{"formula": "InGa5N6", "sg": "Cm", "case": "(001) in-plane biaxial strain of -2%", "xc": "PBE", "theoretical bandgap energy [eV]": 1.2}